When gaseous Ta(NtBu)(OH)3 (name: (tert-butylimido)trihydroxotantalum) is calculated with ωB97M-V//ωB97X-D3(BJ) (remark: the ion is at best metastable), the weight of Ta-centered 5d orbitals in the relaxed anion's excess-electron orbital is 58 %, the weight of Ta-centered 6s orbitals in the relaxed anion's excess-electron orbital is 21 %, the weight of O-centered 2p orbitals in the relaxed anion's excess-electron orbital is 6 %, the contribution from outside the free atoms' occupied shells to the extra electron's orbital in the optimised anion is 7 % and the r_rms of the extra electron's orbital in the relaxed anion is 1.9 Å.

We ran ωB97M-V//ωB97X-D3(BJ) on gaseous Ta(NMe2)4 (name: tetrakis(dimethylamido)tantalum) (remark: the ion is at best metastable) and found that its weight of Ta-centered 5d orbitals in the relaxed anion's excess-electron orbital is 68 %, its weight of Ta-centered 6s orbitals in the relaxed anion's excess-electron orbital is 28 % and its r_rms of the extra electron's orbital in the relaxed anion is 1.8 Å.

We ran ωB97M-V//ωB97X-D3(BJ) on gaseous Ta(NtBu)(NMe2) (name: (tert-butylimido)(dimethylamido)tantalum) and found that its weight of Ta-centered 5d orbitals in the relaxed anion's excess-electron orbital is 90 %, its weight of Ta-centered 6s orbitals in the relaxed anion's excess-electron orbital is 7 % and its r_rms of the extra electron's orbital in the relaxed anion is 1.5 Å.